Computed values

With harmonic transition-state theory on r2SCAN+rVV10//rev-vdW-DF2, we obtain for MoBr2* + H* → MoBr* + HBr* on Mo(110) (remark: the same calculation in rev-vdW-DF2 missed its lab check on barriers; probably too high; only an estimate, as no saddle converged) a log10 of the forward rate constant in site⁻¹ s⁻¹ at 200 °C and unit coverages of -14.1, a log10 of the forward rate constant in site⁻¹ s⁻¹ at 300 °C and unit coverages of -9.2 and a log10 of the forward rate constant in site⁻¹ s⁻¹ at 400 °C and unit coverages of -5.6.
Calculations on cyclo[C(C(CH2)(CH3))CH(O)CHC(CH2)CHCH]_ad → cyclo[C(C(CH2)2)CH(O)CHC(CH2)CHCH]_ad + H_ad on the (0001) surface of Ru with harmonic transition-state theory on r2SCAN+rVV10//rev-vdW-DF2 (remark: the same calculation in rev-vdW-DF2 missed its lab check on barriers) yield a 200 °C forward rate constant, log10(k/s⁻¹) of 13.0, a 300 °C forward rate constant, log10(k/s⁻¹) of 13.0, a 400 °C forward rate constant, log10(k/s⁻¹) of 13.0 and a log10(k_rev/s⁻¹) at 300 °C, per site at unit coverages of 6.3.